First-principles data

crystal & symmetry & theory & remark & result \\
\hline
HfSc3Ti4P4 & I4mm & GAM & - & density of states within about 0.4 eV of the Fermi energy 0.685 states/eV per atom; mixing energy relative to ScTiP and HfTiP in the P4/nmm structure 3.564 meV atom⁻¹ \\
ordered Ti$_2$Mg$_{0.5}$Cd$_{0.5}$ & #65 & WC & doubtful: the average over energy may be far from the value at the Fermi level itself, and can even change the other way & density of states within about 0.4 eV of the Fermi energy 0.757 states/eV per atom \\
Nb-Cu-Ag compound Nb$_3$CuAg & #107 & r2SCAN meta-GGA & - & density of states within about 0.4 eV of the Fermi energy 0.585 states/eV per atom; highest Γ-point phonon frequency of the simulation cell 248.3 cm-1; mixing energy relative to Nb$_3$Cu$_2$ and Nb$_3$Ag$_2$ in the I4/mmm structure 12.23 meV atom⁻¹ \\
magnesium rhodium germanide Mg$_2$Rh$_2$Ge & #12 & DFT-LDA & - & density of states within about 0.4 eV of the Fermi energy 0.422 states/eV per atom \\
BeAu2GeO4 & I-4 & DFT-LDA & - & density of states within about 0.4 eV of the Fermi energy 0.513 states/eV per atom \\
Mn-Co-Ni compound MnCoNi$_4$ & #25 & BEEF-vdW & - & density of states within about 0.4 eV of the Fermi energy 1.260 states/eV per atom; electron spin polarization in an energy window around E$_F$ -46.10 %; largest single-site spin moment (m$_{max}$) 3.299 μB \\
BaCo2Cu & Cm & HISS & - & density of states within about 0.4 eV of the Fermi energy 0.431 states/eV per atom; electron spin polarization in an energy window around E$_F$ -11.63 %; largest single-site spin moment (m$_{max}$) 2.049 μB \\
titanium carbide Ti$_2$C & #164 & r2SCAN meta-GGA & - & density of states within about 0.4 eV of the Fermi energy 0.777 states/eV per atom; highest Γ-point phonon frequency of the simulation cell 656.4 cm-1 \\